Crystal, Symmetry, System, Theory, Remark, Result
CuBiSeO (100), P4/nmm, film 5.8 angstroms in thickness, TPSS, doubtful: it includes the strain energy of another functional's geometry, surface energy 0.55 J/m²
Mo2Ti2CN, I-4m2, -, PET-OMat-S (machine-learned potential), -, lowest optical phonon at the zone centre (negative if imaginary) 117.1 cm⁻¹
WCoP (001), Pnma, film 10.1 angstroms in thickness, r2SCAN+SOC, -, density of states within about 0.2 eV of the Fermi level 0.577 states/eV per atom
ScSbSeTe2, R3m, -, PBE+D3(BJ), doubtful, density of states within about 0.4 eV of the Fermi level 0.061 states/eV per atom